Task: estimate the r²SCAN result for an In atom (bonded to 6 O; 2.77 Å from the defect) at an O vacancy holding two H (charge +2; as one H on metal and a hydroxyl; the missing O was bonded to 1 In and 2 Ga; nearest metals Ga at 1.8 Å, Ga at 1.9 Å, In at 2.3 Å, Ga at 3.1 Å and Ga at 3.3 Å) in In-Ga-O in the amorphous phase (In:Ga at. ratio 1:5) (remark: not checked against measurements; a learned potential made the glass; without the cell's charged background, about 0.2 eV higher per unit of positive charge; with the core hole its sign may differ).
Answer: ΔE$_B$(In 1s, initial state) with respect to the pristine-film In average -0.11 eV and In 1s binding energy shift without final-state effects, relative to the same atom in the absence of the defect 0.17 eV

Task: estimate the r²SCAN result for an In atom (neighbours O at 2.07, 2.16, 2.21 and 2.52 Å; H at 1.76 Å; nearest metal Ga at 3.08 Å; 1.76 Å from the defect) at an O vacancy holding one H (charge +1; as H on metal; the missing O was bonded to 2 In and 1 Zn; nearest metals In at 2.1 Å, Zn at 2.5 Å, Zn at 2.6 Å, In at 2.7 Å and Zn at 3.2 Å) in a-In–Ga–Zn–O with cation ratio In:Ga:Zn = 2:1:2 (remark: not checked against measurements; a learned potential made the glass; without the cell's charged background, about 0.2 eV higher per unit of positive charge; with the core hole its sign may differ).
Answer: ΔE$_B$(In 1s, initial state) with respect to the pristine-film In average 0.44 eV and In 1s binding energy shift without final-state effects, relative to the same atom in the absence of the defect 0.30 eV

Q: What does r²SCAN give for an In atom (bonded to 5 O; 2.69 Å from the defect) at interstitial H (charge +1; as a hydroxyl; nearest metals Ga at 2.5 Å, In at 2.6 Å, In at 2.7 Å, Ga at 2.9 Å and Zn at 3.0 Å) in amorphous In-Ga-Zn oxide (In:Ga:Zn = 1:1:2) (remark: not checked against measurements; a learned potential made the glass; without the cell's charged background, about 0.2 eV higher per unit of positive charge; with the core hole its sign may differ)?
A: The ΔE$_B$(In 1s, initial state) with respect to the pristine-film In average is 0.26 eV and the In 1s binding energy shift without final-state effects, relative to the same atom in the absence of the defect is 0.10 eV.

Q: What does r²SCAN give for an In atom (with a share of the trapped electrons; neighbours O at 2.09, 2.17 and 2.23 Å; nearest metal Zn at 2.62 Å; 2.74 Å from the defect) at interstitial H (charge -1; as a hydroxyl; nearest metals Zn at 2.3 Å, Zn at 2.5 Å, Zn at 2.7 Å, In at 2.7 Å and In at 2.7 Å) in In-Zn-O in the amorphous phase (In:Zn at. ratio 1:3) (remark: not checked against measurements; a learned potential made the glass; it may ionize in a larger cell; metals trap two of the electrons, and in HSE06 such forms are almost never as stable as charge +1; without the cell's charged background, about 0.2 eV higher per unit of positive charge; with the core hole its sign may differ)?
A: The ΔE$_B$(In 1s, initial state) with respect to the pristine-film In average is 0.12 eV and the In 1s binding energy shift without final-state effects, relative to the same atom in the absence of the defect is -0.35 eV.

Q: What does r²SCAN give for an In atom (bonded to 5 O; 3.14 Å from the defect) at an O vacancy (charge 0; the missing O was bonded to 1 In and 2 Ga; nearest metals Ga at 1.6 Å, In at 1.7 Å, Ga at 2.2 Å, Zn at 2.9 Å and In at 3.1 Å) in a-In–Ga–Zn–O with cation ratio In:Ga:Zn = 2:3:1 (remark: not checked against measurements; a learned potential made the glass; with the core hole its sign may differ)?
A: The ΔE$_B$(In 1s, initial state) with respect to the pristine-film In average is 0.38 eV and the In 1s binding energy shift without final-state effects, relative to the same atom in the absence of the defect is 0.10 eV.

Task: estimate the r²SCAN result for an In atom (bonded to 5 O; 3.04 Å from the defect) at interstitial H (charge -1; as H on metal; nearest metals In at 1.7 Å, Ga at 2.6 Å, In at 2.8 Å, In at 3.0 Å and In at 3.4 Å) in amorphous In-Ga oxide (In:Ga = 2:1) (remark: not checked against measurements; a learned potential made the glass; usually not the lowest form at this charge; includes a lasting rearrangement of the glass; without the cell's charged background, about 0.2 eV higher per unit of positive charge; with the core hole its sign may differ).
Answer: ΔE$_B$(In 1s, initial state) with respect to the pristine-film In average 0.05 eV and In 1s binding energy shift without final-state effects, relative to the same atom in the absence of the defect 0.00 eV

Q: What does r²SCAN give for an In atom (bonded to 6 O; 2.68 Å from the defect) (the lower in shift of 2 such) at interstitial H (charge +1; as a hydroxyl; nearest metals In at 2.6 Å, In at 2.7 Å, In at 2.7 Å, In at 3.0 Å and In at 3.1 Å) in a-In–Ga–Zn–O with cation ratio In:Ga:Zn = 4:1:1 (remark: not checked against measurements; a learned potential made the glass; without the cell's charged background, about 0.2 eV higher per unit of positive charge; with the core hole its sign may differ)?
A: The ΔE$_B$(In 1s, initial state) with respect to the pristine-film In average is -0.14 eV and the In 1s binding energy shift without final-state effects, relative to the same atom in the absence of the defect is 0.41 eV.

Task: estimate the r²SCAN result for an In atom (bonded to 6 O; 3.94 Å from the defect) at an O vacancy holding one H (charge -1; as H on metal; the missing O was bonded to 1 Ga and 3 Zn; nearest metals Ga at 1.8 Å, Zn at 1.9 Å, Zn at 2.5 Å, Zn at 2.9 Å and Zn at 3.3 Å) in a-In–Ga–Zn–O with cation ratio In:Ga:Zn = 2:1:3 (remark: not checked against measurements; a learned potential made the glass; it may ionize in a larger cell; metals trap two of the electrons, and in HSE06 such forms are almost never as stable as charge +1; without the cell's charged background, about 0.2 eV higher per unit of positive charge; with the core hole its sign may differ).
Answer: ΔE$_B$(In 1s, initial state) with respect to the pristine-film In average -0.30 eV and In 1s binding energy shift without final-state effects, relative to the same atom in the absence of the defect -0.08 eV

Task: estimate the r²SCAN result for an In atom (neighbours O at 2.05, 2.13, 2.15, 2.20, 2.30 and 2.34 Å; nearest metal In at 3.06 Å) in In-Zn-O in the amorphous phase (In:Zn at. ratio 5:1) (sample 5, generated by quenching, no defect introduced) (remark: not checked against measurements; a learned potential made the glass).
Answer: ΔE$_B$(In 1s, initial state) with respect to the pristine-film In average 0.01 eV

Task: estimate the r²SCAN result for an In atom (bonded to 6 O; 3.20 Å from the defect) at interstitial H (charge +1; as a hydroxyl; nearest metals In at 2.5 Å, In at 2.5 Å, Ga at 2.5 Å, Ga at 2.5 Å and In at 2.9 Å) in a-In–Ga–Zn–O with cation ratio In:Ga:Zn = 2:1:1 (remark: not checked against measurements; a learned potential made the glass; without the cell's charged background, about 0.2 eV higher per unit of positive charge; with the core hole its sign may differ).
Answer: ΔE$_B$(In 1s, initial state) with respect to the pristine-film In average 0.30 eV and In 1s binding energy shift without final-state effects, relative to the same atom in the absence of the defect 0.01 eV

Task: estimate the r²SCAN result for an In atom (bonded to 5 O; 3.80 Å from the defect) at an O vacancy holding two H (charge 0; as two H on metals; the missing O was bonded to 4 In; nearest metals In at 2.2 Å, In at 2.2 Å, In at 2.2 Å, In at 2.4 Å and In at 3.7 Å) in In-Ga-O in the amorphous phase (In:Ga at. ratio 3:1) (remark: not checked against measurements; a learned potential made the glass; with the core hole its sign may differ).
Answer: ΔE$_B$(In 1s, initial state) with respect to the pristine-film In average -0.30 eV and In 1s binding energy shift without final-state effects, relative to the same atom in the absence of the defect 0.04 eV

Q: What does r²SCAN give for an In atom (bonded to 6 O; 3.71 Å from the defect) at an O vacancy holding two H (charge 0; as two H on metals; the missing O was bonded to 2 In and 1 Ga; nearest metals In at 1.8 Å, In at 2.1 Å, Ga at 2.9 Å, In at 3.2 Å and In at 3.5 Å) in a-In–Ga–Zn–O with cation ratio In:Ga:Zn = 10:1:1 (remark: not checked against measurements; a learned potential made the glass; with the core hole its sign may differ)?
A: The ΔE$_B$(In 1s, initial state) with respect to the pristine-film In average is -0.19 eV and the In 1s binding energy shift without final-state effects, relative to the same atom in the absence of the defect is 0.27 eV.

Q: What does r²SCAN give for an In atom (bonded to 6 O; 3.19 Å from the defect) at an O vacancy with one H 2.4 Å away (charge -1; as H on metal; the missing O was bonded to 2 Ga and 1 Zn; the metals nearest to the vacant site are Zn at 1.4 Å, Ga at 1.4 Å, Ga at 2.0 Å, Zn at 3.4 Å and Zn at 3.7 Å) in InGaZnO$_4$ quenched into the amorphous state at 3 K ps⁻¹ (remark: not checked against measurements; a learned potential made the glass; it may ionize in a larger cell; metals trap two of the electrons, and in HSE06 such forms are almost never as stable as charge +1; without the cell's charged background, about 0.2 eV higher per unit of positive charge; with the core hole its sign may differ)?
A: The ΔE$_B$(In 1s, initial state) with respect to the pristine-film In average is 0.34 eV and the In 1s binding energy shift without final-state effects, relative to the same atom in the absence of the defect is 0.15 eV.

Task: estimate the r²SCAN result for an In atom (bonded to 5 O and 1 H; to 6 O without the defect; 1.97 Å from the defect) at an O vacancy holding one H (charge +1; as H on metal; the missing O was bonded to 2 In, 1 Ga and 1 Zn; nearest metals Zn at 2.0 Å, In at 2.2 Å, In at 2.3 Å, Ga at 2.5 Å and In at 3.3 Å) in a-In–Ga–Zn–O with cation ratio In:Ga:Zn = 1:2:1 (remark: not checked against measurements; a learned potential made the glass; without the cell's charged background, about 0.2 eV higher per unit of positive charge; with the core hole its sign may differ).
Answer: ΔE$_B$(In 1s, initial state) with respect to the pristine-film In average -0.03 eV and In 1s binding energy shift without final-state effects, relative to the same atom in the absence of the defect 0.26 eV

Q: What does r²SCAN give for an In atom (with a share of the trapped electrons; neighbours O at 2.06, 2.13, 2.19 and 2.28 Å; nearest metal In at 2.78 Å; 1.75 Å from the defect) at an O vacancy holding one H (charge -1; as H on metal; the missing O was bonded to 3 In; nearest metals In at 1.7 Å, In at 1.9 Å, In at 2.2 Å, In at 3.3 Å and In at 3.7 Å) in In-Zn-O in the amorphous phase (In:Zn at. ratio 2:1) (remark: not checked against measurements; a learned potential made the glass; it may ionize in a larger cell; metals trap two of the electrons, and in HSE06 such forms are almost never as stable as charge +1; without the cell's charged background, about 0.2 eV higher per unit of positive charge; with the core hole its sign may differ)?
A: The ΔE$_B$(In 1s, initial state) with respect to the pristine-film In average is 0.12 eV and the In 1s binding energy shift without final-state effects, relative to the same atom in the absence of the defect is 0.25 eV.

Task: estimate the r²SCAN result for an In atom (bonded to 5 O; 2.86 Å from the defect) at an O vacancy (charge +2; the missing O was bonded to 1 In and 3 Zn; nearest metals Zn at 2.0 Å, Zn at 2.1 Å, Zn at 2.5 Å, In at 2.8 Å and In at 2.9 Å) in In-Zn-O in the amorphous phase (In:Zn at. ratio 1:2) (remark: not checked against measurements; a learned potential made the glass; includes a lasting rearrangement of the glass; without the cell's charged background, about 0.2 eV higher per unit of positive charge; with the core hole its sign may differ).
Answer: ΔE$_B$(In 1s, initial state) with respect to the pristine-film In average 0.21 eV and In 1s binding energy shift without final-state effects, relative to the same atom in the absence of the defect -0.06 eV

Task: estimate the r²SCAN result for an In atom (bonded to 5 O; to 6 O without the defect; 2.74 Å from the defect) at an O vacancy (charge 0; the missing O was bonded to 2 In, 1 Ga and 1 Zn; nearest metals Zn at 1.5 Å, Ga at 1.7 Å, In at 2.2 Å, In at 2.7 Å and In at 3.2 Å) in amorphous In-Ga-Zn oxide (In:Ga:Zn = 3:2:1) (remark: not checked against measurements; a learned potential made the glass; with the core hole its sign may differ).
Answer: ΔE$_B$(In 1s, initial state) with respect to the pristine-film In average 0.32 eV and In 1s binding energy shift without final-state effects, relative to the same atom in the absence of the defect 0.00 eV

Task: estimate the r²SCAN result for an In atom (bonded to 5 O and 1 H; to 5 O without the defect; 1.90 Å from the defect) at interstitial H (charge -1; as H on metal; nearest metals In at 1.8 Å, In at 1.9 Å, In at 2.8 Å, Ga at 3.1 Å and In at 3.5 Å) in a-In–Ga–Zn–O with cation ratio In:Ga:Zn = 5:1:6 (remark: not checked against measurements; a learned potential made the glass; usually not the lowest form at this charge; includes a lasting rearrangement of the glass; without the cell's charged background, about 0.2 eV higher per unit of positive charge; with the core hole its sign may differ).
Answer: ΔE$_B$(In 1s, initial state) with respect to the pristine-film In average -0.35 eV and In 1s binding energy shift without final-state effects, relative to the same atom in the absence of the defect -0.73 eV

Q: What does r²SCAN give for an In atom (bonded to 5 O; 3.99 Å from the defect) at an O vacancy (charge 0; the missing O was bonded to 1 In, 1 Ga and 2 Zn; nearest metals In at 1.6 Å, Ga at 1.9 Å, Zn at 2.1 Å, Zn at 2.1 Å and Zn at 3.5 Å) in a-In–Ga–Zn–O with cation ratio In:Ga:Zn = 1:3:6 (remark: not checked against measurements; a learned potential made the glass; with the core hole its sign may differ)?
A: The ΔE$_B$(In 1s, initial state) with respect to the pristine-film In average is -0.08 eV and the In 1s binding energy shift without final-state effects, relative to the same atom in the absence of the defect is 0.15 eV.

Task: estimate the r²SCAN result for an In atom (bonded to 5 O; 3.27 Å from the defect) at an O vacancy holding one H (charge -1; as H on metal; the missing O was bonded to 3 In and 1 Ga; nearest metals Ga at 1.7 Å, In at 2.0 Å, In at 2.4 Å, In at 2.7 Å and In at 2.9 Å) in In-Ga-O in the amorphous phase (In:Ga at. ratio 1:1) (remark: not checked against measurements; a learned potential made the glass; the structure isn't a minimum in HSE06; it may ionize in a larger cell; metals trap two of the electrons, and in HSE06 such forms are almost never as stable as charge +1; without the cell's charged background, about 0.2 eV higher per unit of positive charge; with the core hole its sign may differ).
Answer: ΔE$_B$(In 1s, initial state) with respect to the pristine-film In average 0.18 eV and In 1s binding energy shift without final-state effects, relative to the same atom in the absence of the defect 0.06 eV

Task: estimate the r²SCAN result for an In atom (bonded to 6 O; 3.97 Å from the defect) at an O vacancy (charge 0; the missing O was bonded to 1 In and 2 Ga; nearest metals In at 1.5 Å, Ga at 1.6 Å, Ga at 2.4 Å, Zn at 2.7 Å and In at 3.4 Å) in a-In–Ga–Zn–O with cation ratio In:Ga:Zn = 3:1:1 (remark: not checked against measurements; a learned potential made the glass; with the core hole its sign may differ).
Answer: ΔE$_B$(In 1s, initial state) with respect to the pristine-film In average -0.33 eV and In 1s binding energy shift without final-state effects, relative to the same atom in the absence of the defect 0.11 eV

Task: estimate the r²SCAN result for an In atom (bonded to 5 O; to 6 O without the defect; 3.15 Å from the defect) at interstitial H (charge +1; as a hydroxyl; nearest metals In at 2.5 Å, In at 2.6 Å, Zn at 2.6 Å, In at 2.7 Å and Zn at 2.7 Å) in a-In–Ga–Zn–O with cation ratio In:Ga:Zn = 5:1:3 (remark: not checked against measurements; a learned potential made the glass; without the cell's charged background, about 0.2 eV higher per unit of positive charge; with the core hole its sign may differ).
Answer: ΔE$_B$(In 1s, initial state) with respect to the pristine-film In average 0.03 eV and In 1s binding energy shift without final-state effects, relative to the same atom in the absence of the defect 0.06 eV

Task: estimate the r²SCAN result for an In atom (bonded to 4 O and 2 H; to 6 O without the defect; 1.86 Å from the defect) at an O vacancy holding two H (charge 0; as two H on metals; the missing O was bonded to 3 In and 1 Zn; nearest metals Zn at 1.9 Å, In at 2.1 Å, In at 2.2 Å, In at 2.8 Å and In at 3.0 Å) in In-Zn-O in the amorphous phase (In:Zn at. ratio 1:1) (remark: not checked against measurements; a learned potential made the glass; with the core hole its sign may differ).
Answer: ΔE$_B$(In 1s, initial state) with respect to the pristine-film In average 0.54 eV and In 1s binding energy shift without final-state effects, relative to the same atom in the absence of the defect 0.43 eV

Q: What does r²SCAN give for an In atom (bonded to 5 O; 3.19 Å from the defect) at an O vacancy holding one H (charge -1; as H on metal; the missing O was bonded to 1 In, 1 Ga and 2 Zn; nearest metals Ga at 1.7 Å, Zn at 1.9 Å, Zn at 1.9 Å, In at 2.6 Å and Ga at 3.2 Å) in a-In–Ga–Zn–O with cation ratio In:Ga:Zn = 4:2:3 (remark: not checked against measurements; a learned potential made the glass; metals trap two of the electrons, and in HSE06 such forms are almost never as stable as charge +1; without the cell's charged background, about 0.2 eV higher per unit of positive charge; with the core hole its sign may differ)?
A: The ΔE$_B$(In 1s, initial state) with respect to the pristine-film In average is -0.10 eV and the In 1s binding energy shift without final-state effects, relative to the same atom in the absence of the defect is 0.00 eV.